Simulation summary

gaseous SiH2(OSiH3), name: dihydrido(siloxo)silicon by ωB97M-V//ωB97X-D3(BJ) -> contribution of silicon 3p atomic orbitals to the molecular orbital holding the excess electron in the relaxed anion 65 %, contribution of silicon 3s atomic orbitals to the molecular orbital holding the excess electron in the relaxed anion 21 %, contribution of hydrogen 1s atomic orbitals to the molecular orbital holding the excess electron in the relaxed anion 10 %, root-mean-square orbital radius r_rms of the excess electron (relaxed anion) 1.8 angstrom
gaseous Si3H8, name: trisilane by ωB97M-V//ωB97X-D3(BJ) (remark: the ion is at best metastable) -> contribution of silicon 3p atomic orbitals to the molecular orbital holding the excess electron in the relaxed anion 56 %, contribution of silicon 3s atomic orbitals to the molecular orbital holding the excess electron in the relaxed anion 24 %, contribution of hydrogen 1s atomic orbitals to the molecular orbital holding the excess electron in the relaxed anion 14 %, excess-electron MO fraction outside the free atoms' occupied AO shells (optimized anion) 6 %, root-mean-square orbital radius r_rms of the excess electron (relaxed anion) 2.8 angstrom
gaseous SiH(CF3), name: hydrido(trifluoromethyl)silicon by ωB97M-V//ωB97X-D3(BJ) -> contribution of silicon 3p atomic orbitals to the molecular orbital holding the excess electron in the relaxed anion 94 %, root-mean-square orbital radius r_rms of the excess electron (relaxed anion) 1.9 angstrom
gaseous SiHEt, name: ethylhydridosilicon by ωB97M-V//ωB97X-D3(BJ) -> contribution of silicon 3p atomic orbitals to the molecular orbital holding the excess electron in the relaxed anion 95 %, root-mean-square orbital radius r_rms of the excess electron (relaxed anion) 2.1 angstrom